Simulation summary

rhombohedral SrNiCl₆ [R3̄m, #166] was studied in LDA, where its formation energy equals -1.38 eV/atom.